formula, symmetry, theory, remark, ΔH_f [eV per atom], lab value
GeSn2N4, Pm, PBEsol, doubtful: it includes the strain energy of another functional's geometry, 0.2, -
Ga5AlAs6, Cm, SevenNet-0 (machine-learned potential), -, -0.4, -
Y2PN, P4/mmm, PBE, -, -1.4, -
Cs2Ba3Sr3, R3m, PBE, -, 0.2, -
PdPtGeSi, Pm, MACE-MPA-0 (machine-learned potential), -, -0.5, -
Rb2SeBr6, Fm-3m, PBEsol, -, -1.1, -
Cs4ZrGeCl12, R-3m, LDA, doubtful: it includes the strain energy of another functional's geometry, -1.9, -
ZrSiO4, F-43m, r²SCAN, -, -3.2, "ZrSiO4 (phase not stated): formation enthalpy = -2033.4 kJ/mol, or -3.5125 eV/atom (298 K)"
Y2PCl3, P4/mmm, PBE, doubtful: it includes the strain energy of another functional's geometry, -1.8, -
Li2VTe2, P-4m2, PBE, -, -0.5, -
TaWRh6, P4/mmm, PET-OMat-S (machine-learned potential), -, -0.4, -
PbCdSe2, P-6m2, PBE+D3(BJ), -, -0.3, -